## wurtzite gallium nitride [No. 186], Li_Ga-Fe_Ga, charge 0, spin 5/2, about C1 symmetry, nucleus: Ga with 4 N at 1.94 to 1.95 Å, 3.21 Å from the atom with the most spin
HSE results
remark: the ground state is unsure; may be spin-contaminated
⁶⁹Ga quadrupole coupling constant: 9.90 MHz
nuclear quadrupole coupling asymmetry η: 0.44
integrated spin magnetization in the atom's Voronoi volume: 0.018 electrons
atomic s spin population ρs (PAW sphere): 0.006 electrons
integrated p spin density inside the atomic PAW sphere: 0.017 electrons
atomic d spin population ρd (PAW sphere): -0.002 electrons